Stillinger-Weber (force field) predicts that Zn3S2Se (P3m1, #156) (+3% biaxial strain in the (0001) plane) has a volume of 21.6 Å³/atom. OFR2 predicts that MoRu5 (P-62m) has a volume of 13.7 Å³/atom.